Calculated properties

ordered In₀.₂₅Al₀.₂₅Ga₀.₅As₀.₂₅P₀.₂₅Sb₀.₅ (Cm) by SevenNet-l3i5 (machine-learned potential) -> bulk modulus 51 GPa
ordered Sn₀.₂₅Ge₀.₃₇₅Si₀.₃₇₅ (Pm), neutral V_Ge center (next to 2 Ge and 2 Si), 32-atom supercell, elemental reference states by MACE-MPA-0 (machine-learned potential) -> E_f 0.83 eV